{"formula": "Ge4Sn4S2Te5Se", "sg": "No. 10", "case": "under biaxial strain of +1.5% in the (001) plane", "xc": "PET-OMAD-S (machine-learned potential)", "energy relative to the unstrained structure [meV atom⁻¹]": 2.049, "average in-plane normal stress (+ tensile, − compressive) [GPa]": 0.866}
{"formula": "carbon", "sg": "No. 12", "case": "ε = +1% along [100], all other strain components zero", "xc": "MEAM (force field)", "remark": "doubtful: it relaxed to a cell whose proportions differ from the given one's by over 8%", "energy relative to the unstrained structure [meV atom⁻¹]": 1.291, "uniaxial stress (+ tensile, − compressive) [GPa]": 6.778}
{"formula": "Ge2SiN4", "sg": "No. 227", "case": "under biaxial strain of -2.25% in the (001) plane", "xc": "DFT (LDA)", "energy relative to the unstrained structure [meV atom⁻¹]": 15.47, "average in-plane normal stress (+ tensile, − compressive) [GPa]": -12.54}
{"formula": "ZrNiGe", "sg": "No. 62", "case": "+3% strain applied along the [100] axis", "xc": "PET-OMAD-S (machine-learned potential)", "energy relative to the unstrained structure [meV atom⁻¹]": 7.375, "uniaxial stress (+ tensile, − compressive) [GPa]": 5.206}
{"formula": "HfZrMo4O16", "sg": "No. 6", "case": "under biaxial strain of +0.8% in the (001) plane", "xc": "DFT-r2SCAN", "energy relative to the unstrained structure [meV atom⁻¹]": 0.638, "average in-plane normal stress (+ tensile, − compressive) [GPa]": 0.926}
{"formula": "indium(II) selenide", "case": "atomically thin sheet, uniaxially strained by -0.8% along a shortest lattice vector", "xc": "DFT-PBEsol", "energy relative to the unstrained structure [meV atom⁻¹]": 0.419, "in-plane uniaxial stress (+ tensile, − compressive) [N/m]": -0.418}
{"formula": "Ag3AlGa2S6", "sg": "No. 159", "case": "+0.8% strain applied along the [11-20] axis", "xc": "DFT-r2SCAN", "energy relative to the unstrained structure [meV atom⁻¹]": 0.246, "uniaxial stress (+ tensile, − compressive) [GPa]": 0.538}
{"formula": "Pt5Cu", "sg": "No. 189", "case": "under +3.6% shear between [0001] and [1-100]", "xc": "MACE-MPA-0 (machine-learned potential)", "energy relative to the unstrained structure [meV atom⁻¹]": 1.741, "τ_shear [GPa]": 1.003}
{"formula": "La2YScO6", "sg": "No. 14", "case": "under biaxial strain of +0.8% in the (001) plane", "xc": "MACE-MPA-0+D3(BJ) (machine-learned potential)", "energy relative to the unstrained structure [meV atom⁻¹]": 1.476, "average in-plane normal stress (+ tensile, − compressive) [GPa]": 2.057}
{"formula": "C3H5N9", "sg": "No. 2", "case": "(001) biaxial strain, ε_∥ = +2%, ε_⊥ = 0", "xc": "r²SCAN+D3(BJ)", "energy relative to the unstrained structure [meV atom⁻¹]": 1.287, "average in-plane normal stress (+ tensile, − compressive) [GPa]": 1.062}
{"formula": "Mn2FePtPd2", "sg": "No. 99", "case": "+1.5% strain applied along the [110] axis", "xc": "MACE-MPA-0 (machine-learned potential)", "remark": "not the ground state", "energy relative to the unstrained structure [meV atom⁻¹]": 1.224, "uniaxial stress (+ tensile, − compressive) [GPa]": 1.754}
{"formula": "indium monobismuthide", "sg": "No. 129", "case": "under biaxial strain of +0.8% in the (110) plane", "xc": "PET-MAD-S 1.6 (machine-learned potential)", "remark": "doubtful: it relaxed to a cell whose proportions differ from the given one's by over 8%", "energy relative to the unstrained structure [meV atom⁻¹]": 0.284, "average in-plane normal stress (+ tensile, − compressive) [GPa]": 0.203}